formula & space group & system & functional & remark & work function φ [eV] \\
\hline
MoS2Se2Ta & Pmc2_1 & sheet, 1 ML & r²SCAN+rVV10 & doubtful & 5.9 \\
Co2PtRh & I-4m2 & (100)-oriented surface, 3.7 Å thick film & r²SCAN+rVV10 & - & 4.9 \\
Ag3Al4 & R-3m & (11-20) surface, 4.4 Å film & r²SCAN & doubtful: the cells may differ in a second way, such as a distortion that only some of them made, so their differences needn't come from the stated change & 4.3 \\
Al2CuPtTi2 & P-6m2 & (11-20)-oriented surface, 4.3 Å thick film & r²SCAN & - & 4.7 \\
In5Sc4Ti & P4/mmm & (110)-oriented surface, 8.8 Å thick film & HISS & doubtful & 3.9 \\
AlCaSiZn2 & - & (100) film, thickness ≈ 12 Å, indexed as {100} in the underlying tetragonal cell, Ba substituted for the outermost Ca & HSE06 & - & 3.3 \\
NbCrN & P4/nmm & (101) surface, 11.1 Å film & HISS & - & 4.0 \\
CuV3 & Cmmm & (010)-oriented surface, 9.7 Å thick film & PBEsol & - & 4.5 \\